DFT results

1. AlGa4InN4PSb [No. 8]: r2SCAN (remark: doubtful: the cell and its end members may not have kept one structure) enthalpy of mixing ΔH_mix from the Cm end members Ga4Al2N4SbP and Ga4In2N4SbP 55.87 meV per atom